DFT results

gaseous C3F3, name: trifluoropropargyl radical
functional: ωB97M-V without VV10//ωB97X-D3(BJ)
remark: not checked against measurements
mean static electronic polarizability volume α′: 6.39 Å^3

gaseous Pd(allyl)2, name: bis(allyl)palladium
functional: ωB97M-V without VV10//ωB97X-D3(BJ)
remark: not checked against measurements
mean static electronic polarizability volume α′: 16.4 Å^3

gaseous TaClBr4, name: tetrabromochlorotantalum
functional: ωB97M-V without VV10//ωB97X-D3(BJ)
remark: not checked against measurements
mean static electronic polarizability volume α′: 21.9 Å^3

gaseous AlMe2(tBu), name: (tert-butyl)dimethylaluminium
functional: ωB97M-V without VV10//ωB97X-D3(BJ)
remark: not checked against measurements
mean static electronic polarizability volume α′: 15.4 Å^3

gaseous TiHCl2, name: dichlorohydridotitanium
functional: ωB97M-V without VV10//ωB97X-D3(BJ)
remark: not checked against measurements
mean static electronic polarizability volume α′: 10.0 Å^3

gaseous FeCpH, name: (cyclopentadienyl)hydridoiron
functional: ωB97M-V without VV10//ωB97X-D3(BJ)
remark: not checked against measurements
mean static electronic polarizability volume α′: 12.0 Å^3

gaseous TeMe(SH), name: methyl(sulfanyl)tellurium
functional: ωB97M-V without VV10//ωB97X-D3(BJ)
remark: not checked against measurements
mean static electronic polarizability volume α′: 11.5 Å^3

gaseous Zr(NHMe)4, name: tetrakis(methylamido)zirconium
functional: ωB97M-V without VV10//ωB97X-D3(BJ)
remark: not checked against measurements
mean static electronic polarizability volume α′: 19.7 Å^3

gaseous GeH2I2, name: diiodogermane
functional: ωB97M-V without VV10//ωB97X-D3(BJ)
remark: not checked against measurements
mean static electronic polarizability volume α′: 15.3 Å^3

gaseous SiMe(NH2)2, name: diamido(methyl)silicon
functional: ωB97M-V without VV10//ωB97X-D3(BJ)
remark: not checked against measurements
mean static electronic polarizability volume α′: 9.93 Å^3

gaseous BCl2(OMe), name: dichloro(methoxy)borane
functional: ωB97M-V without VV10//ωB97X-D3(BJ)
remark: not checked against measurements
mean static electronic polarizability volume α′: 8.73 Å^3

gaseous RuFCl3, name: trichlorofluororuthenium
functional: ωB97M-V without VV10//ωB97X-D3(BJ)
remark: not checked against measurements; a ground state's spin is unsure
mean static electronic polarizability volume α′: 12.9 Å^3

gaseous Cu(acac)(C2H4), name: (acetylacetonato)(ethylene)copper
functional: ωB97M-V without VV10//ωB97X-D3(BJ)
remark: not checked against measurements
mean static electronic polarizability volume α′: 18.0 Å^3

gaseous Ga(C5Me5)Me, name: methyl(pentamethylcyclopentadienyl)gallium
functional: ωB97M-V without VV10//ωB97X-D3(BJ)
remark: not checked against measurements
mean static electronic polarizability volume α′: 25.2 Å^3

gaseous Al(EtCp), name: (ethylcyclopentadienyl)aluminium
functional: ωB97M-V without VV10//ωB97X-D3(BJ)
remark: not checked against measurements
mean static electronic polarizability volume α′: 17.2 Å^3

gaseous MoH2F4, name: tetrafluorodihydridomolybdenum
functional: ωB97M-V without VV10//ωB97X-D3(BJ)
remark: not checked against measurements
mean static electronic polarizability volume α′: 6.88 Å^3

gaseous SbO2, name: antimony dioxide
functional: ωB97M-V without VV10//ωB97X-D3(BJ)
remark: not checked against measurements
mean static electronic polarizability volume α′: 6.58 Å^3

gaseous TiF4(PH3), name: tetrafluoro(phosphine)titanium
functional: ωB97M-V without VV10//ωB97X-D3(BJ)
remark: not checked against measurements
mean static electronic polarizability volume α′: 9.34 Å^3

gaseous ZrCl3(OiPr), name: trichloro(isopropoxo)zirconium
functional: ωB97M-V without VV10//ωB97X-D3(BJ)
remark: not checked against measurements
mean static electronic polarizability volume α′: 18.6 Å^3

gaseous InMe(OtBu), name: (tert-butoxo)(methyl)indium
functional: ωB97M-V without VV10//ωB97X-D3(BJ)
remark: not checked against measurements
mean static electronic polarizability volume α′: 17.4 Å^3

gaseous GaH2(NEtMe), name: (ethylmethylamido)dihydridogallium
functional: ωB97M-V without VV10//ωB97X-D3(BJ)
remark: not checked against measurements
mean static electronic polarizability volume α′: 11.8 Å^3

gaseous Zn(O2CH)2, name: bis(formato)zinc
functional: ωB97M-V without VV10//ωB97X-D3(BJ)
remark: not checked against measurements
mean static electronic polarizability volume α′: 8.14 Å^3

gaseous MoBr2, name: molybdenum dibromide
functional: ωB97M-V without VV10//ωB97X-D3(BJ)
remark: not checked against measurements
mean static electronic polarizability volume α′: 13.2 Å^3

gaseous ZrCl2Br2, name: dibromodichlorozirconium
functional: ωB97M-V without VV10//ωB97X-D3(BJ)
remark: not checked against measurements
mean static electronic polarizability volume α′: 16.6 Å^3